First-principles data

When the reaction Si-CH3 + HF → Si-F + CH4 of one molecule with one Si-CH3 bond in methylated silica glass (SiCOH) with three Si atoms per methyl group (simulation cell Si30C10O55H30) (at one 1.83 Å bond picked as typical, with the attacked Si bonded to 3 O and 1 C, and the leaving C to 3 H and 1 Si at angles of 110°, 111° and 112° to the bond, before the molecule comes) is calculated with r²SCAN+rVV10 (remark: the glass is a bond-switching model), the Bader charge of the attacked Si is 3.16 e and the Bader charge of the leaving C is -0.74 e.

We ran TASK on r²SCAN+rVV10 geometries on 2H-MoSe2 (P63/mmc) with 6.25% of the Se atoms replaced by Cl (2.0×10²¹ cm⁻³) (bulk layered crystal, periodic array of neutral dopants, at the undoped r2SCAN+rVV10 lattice, no spin-orbit coupling) (remark: not checked against measurements; its carriers are neither clearly free nor bound) and found that its magnetic moment per dopant is 0.98 μB, its magnetic moment on Cl is 0.04 μB and its magnetic moment on Cl's neighbors is 1.26 μB.

When substitutional Si at the Al site 4.4 Å below the Al/Ir-terminated IrAl(110) surface is calculated with r²SCAN+rVV10 on rescaled rev-vdW-DF2 geometries (remark: the same calculation in rev-vdW-DF2 missed its lab check on pure metals), the substitution energy (Si taken from solid Si, Al returned to solid Al) is 1.08 eV.

When the initially bare anatase TiO2(101) surface at an adsorbed HCl coverage of 0.9 nm⁻² (1.16 nm² cell) is calculated with RPBE//r²SCAN+rVV10, the shift of the vacuum level from the unmodified surface (against the potential deep in the slab) is 0.29 eV.